compound & symmetry & theory & intraband plasma frequency Ω_p [eV] & r.m.s. band velocity at the Fermi level [×10⁶ m/s] & density of states at the Fermi level for both spins [per eV per atom] & λ & transport electron-phonon coupling constant & energy below which phonons contribute 50% of the transport coupling constant λ_tr [meV] \\
\hline
tetragonal BaGe3Pd & I4mm & r2SCAN & 5.0 & 0.78 & 0.34 & 0.47 & 0.46 & 14 \\